* bare Cu(100), ordered monolayer of the amine C8H19N (R-NH2 → RNH2*, R = octyl): rev-vdW-DF2 (remark: not checked against measurements; a small difference, which magnifies errors; at one density or more, not every molecule is bonded to the surface) energy change per molecule added on taking the packing density from 3.94 to 4.51 per nm² (negative if energy is released) -0.9 eV, energy change per molecule added on taking the packing density from 4.51 to 5.26 per nm² (negative if energy is released) -0.9 eV
* non-crystalline HfO2 with 6.7 surface OH groups per square nanometer, inhibitor layer of 1-hexyne (bound by BuCCH + OH* → C6H9* + H2O), 1.19 nm² cell: r2SCAN+rVV10 (remark: this method missed its lab check on layers' densities and losses; one patch of a glass that a learned potential made) reaction energy per added molecule from 0 to 0.8 per nm² 0.37 eV, reaction energy per added molecule from 0.8 to 1.7 per nm² 0.68 eV, reaction energy per added molecule from 1.7 to 2.5 per nm² 0.65 eV, reaction energy per added molecule from 2.5 to 3.3 per nm² 0.80 eV, reaction energy per added molecule from 3.3 to 4.2 per nm² 1.02 eV
* unmodified molybdenum (110), ordered monolayer of the carboxylic acid C7H6O2 (R-COOH → RCOO* + ½ H2, R = phenyl): BEEF-vdW on rev-vdW-DF2 geometries (remark: not checked against measurements; a small difference, which magnifies errors; at one density or more, a carboxylate has bent over, and binds through its carbon too) energy change per molecule added on taking the packing density from 3.58 to 4.09 per nm² (negative if energy is released) -1.5 eV, energy change per molecule added on taking the packing density from 4.09 to 4.77 per nm² (negative if energy is released) -2.3 eV
* bare W(110), inhibitor layer of 1-hexyne (bound by BuCCH → C6H9* + ½ H2), 1.48 nm² cell: rev-vdW-DF2//r2SCAN+rVV10 (remark: r2SCAN+rVV10 missed its lab check on layers' densities and losses; the full layer's count is a toss-up) reaction energy per added molecule from 4.7 to 5.4 per nm² -2.49 eV, reaction energy per added molecule from 5.4 to 6.1 per nm² -1.88 eV
* non-crystalline Al2O3 with 7.2 surface OH groups per square nanometer, inhibitor layer of bis(dimethylamino)dimethylsilane (bound by SiMe2(NMe2)2 + H* → SiC4H12N* + C2H7N), 1.11 nm² cell: r2SCAN+rVV10 (remark: this method missed its lab check on layers' densities and losses; one patch of a glass that a learned potential made; the slab has a lower form) reaction energy per added molecule from 0 to 0.9 per nm² -1.38 eV
* bare Ru(0001) slab, inhibitor layer of butanethiol (bound by BuSH → C4H9S* + ½ H2), 1.57 nm² cell: rev-vdW-DF2//r2SCAN+rVV10 (remark: r2SCAN+rVV10 missed its lab check on layers' densities and losses) reaction energy per added molecule from 4.4 to 5.1 per nm² -1.63 eV, reaction energy per added molecule from 5.1 to 5.7 per nm² -1.68 eV, reaction energy per added molecule from 5.7 to 6.3 per nm² 0.07 eV
* NH2-terminated α-cristobalite SiO2(101) (4.9 NH2/nm²), inhibitor layer of butanethiol (bound by BuSH + NH2* → C4H9S* + NH3), 1.63 nm² cell: HSE06-D3(BJ)//r2SCAN+rVV10 (remark: r2SCAN+rVV10 missed its lab check on layers' densities and losses; the slab has a lower form; this layer may not form) reaction energy per added molecule from 3.7 to 4.3 per nm² -0.29 eV, reaction energy per added molecule from 4.3 to 4.9 per nm² -0.35 eV
* bare TiN(100), inhibitor layer of dichlorodimethylsilane (bound by SiMe2Cl2 → SiC2H6Cl* + Cl*), 1.78 nm² cell: r2SCAN+rVV10 (remark: this method missed its lab check on layers' densities and losses; its electronic state is in doubt) reaction energy per added molecule from 0 to 0.6 per nm² -1.71 eV, reaction energy per added molecule from 0.6 to 1.1 per nm² -1.77 eV, reaction energy per added molecule from 1.1 to 1.7 per nm² -1.68 eV, reaction energy per added molecule from 1.7 to 2.2 per nm² -0.67 eV
* unmodified cobalt (0001), ordered monolayer of the alkyne C10H18 (R-C≡CH → RCC* + ½ H2, R = octyl): rev-vdW-DF2 (remark: not checked against measurements; a small difference, which magnifies errors) energy change per molecule added on taking the packing density from 3.81 to 4.76 per nm² (negative if energy is released) -2.7 eV, energy change per molecule added on taking the packing density from 4.76 to 5.44 per nm² (negative if energy is released) -1.8 eV
* a-MoO3 surface (4.1 OH nm⁻²) representing the native oxide of molybdenum, inhibitor layer of butylphosphonic acid (bound by BuPO3H2 + OH* → PC4H10O3* + H2O), 1.46 nm² cell: rev-vdW-DF2//r2SCAN+rVV10 (remark: r2SCAN+rVV10 missed its lab check on layers' densities and losses; one patch of a glass that a learned potential made; sensitive to the site; some protons have moved) reaction energy per added molecule from 0 to 0.7 per nm² -0.87 eV, reaction energy per added molecule from 0.7 to 1.4 per nm² -0.71 eV, reaction energy per added molecule from 1.4 to 2 per nm² -1.05 eV, reaction energy per added molecule from 2 to 2.7 per nm² -0.05 eV, reaction energy per added molecule from 2.7 to 3.4 per nm² -0.73 eV